HSE06 on r2SCAN geometries run on silicon carbide (#186), beryllium replacing silicon at the carbon-core 90° Shockley partial basal dislocation, 4H polytype, Burgers vector 1/3⟨1-100⟩, line along ⟨11-20⟩, glide plane (0001), core structure: glide set, with the double-period reconstruction, one defect per 12.3 Å of line (remark: the same calculation in r2SCAN missed its lab check in Si) finished: binding energy to the dislocation (positive = attractive) for a mid-gap Fermi level, charge state -1 at the core and -2 in the bulk = 0.63 eV, defect–dislocation binding energy for q = 0, positive for attraction = 2.00 eV, defect–dislocation binding energy for q = -1, positive for attraction = 1.09 eV, defect–dislocation binding energy for q = -2, positive for attraction = 0.16 eV
DFT-r2SCAN run on gallium(III) arsenide (#216), substitutional Ge on the Ga site at the Ga-core 90° Shockley partial, Burgers vector 1/6⟨112⟩, line along ⟨110⟩, glide plane (111), core structure: glide set, with the double-period reconstruction, one defect per 16.0 Å of line (remark: this method missed its lab check in Si; includes the potential of a charged line, which depends on the cell) finished: defect–dislocation binding energy for q = +1, positive for attraction = 0.83 eV
DFT-r2SCAN run on silicon (#227), Si-site Tl impurity at the 90-degree Shockley partial dislocation, Burgers vector 1/6⟨112⟩, line along ⟨110⟩, glide plane (111), core structure: glide set, with the double-period reconstruction, one defect per 15.4 Å of line (remark: this method missed its lab check) finished: defect–dislocation binding energy for q = -1, positive for attraction = 0.77 eV, defect–dislocation binding energy for q = 0, positive for attraction = 0.74 eV